At the HSE06 + Boltzmann transport with a constant relaxation time level, 3R-tantalum carbosulfide (r2SCAN-optimized geometry) (remark: the same calculation in r2SCAN missed its lab check on Hall coefficients for a constant mean free path; without dispersion, so weakly bound layers or chains may lie too far apart; so anisotropic that a polycrystal's value can lie far from the mean; numerically unsure, as it hardly conducts in one direction) shows an initial slope dρ_H/dB of the ordinary Hall resistivity for B ∥ a at 295 K (negative if electron-like) of 5.09 ×10⁻¹⁰ m³/C, an initial slope dρ_H/dB of the ordinary Hall resistivity at 295 K for B ∥ c (negative if electron-like) of -1.15 ×10⁻¹⁰ m³/C and a directional mean of the ordinary Hall coefficient for ωcτ ≪ 1 at 295 K (RH < 0 for electrons) of 3.01 ×10⁻¹⁰ m³/C.
According to r2SCAN + Boltzmann transport with a constant relaxation time, barium aluminum germanide (BaAlGe) (space group P-6m2) (r2SCAN-optimized geometry) (remark: this method missed its lab check on Hall coefficients for a constant mean free path; the lattice has imaginary phonons at 295 K in one or more functionals; so anisotropic that a polycrystal's value can lie far from the mean) has an initial slope dρ_H/dB of the ordinary Hall resistivity for B ∥ a at 295 K (negative if electron-like) of 5.14 ×10⁻¹⁰ m³/C, an initial slope dρ_H/dB of the ordinary Hall resistivity at 295 K for B ∥ c (negative if electron-like) of -2.94 ×10⁻¹⁰ m³/C and a directional mean of the ordinary Hall coefficient for ωcτ ≪ 1 at 295 K (RH < 0 for electrons) of 2.45 ×10⁻¹⁰ m³/C.